First-principles data

atomic H adsorbed on Mo(110), with half a layer of O in threefold hollows (2×1), coverage 0.89 per nm²
functional: RPBE
shortest H-Mo bond length between adsorbate and surface: 1.88 Å